Task: estimate the HSE06+D3 result for orthorhombic Si2Se in P2_12_12.
Answer: calculated band gap E_g 0.77 eV

Q: What does r2SCAN+rVV10 give for ReTe2 in P-1?
A: The calculated band gap E_g is 0.55 eV.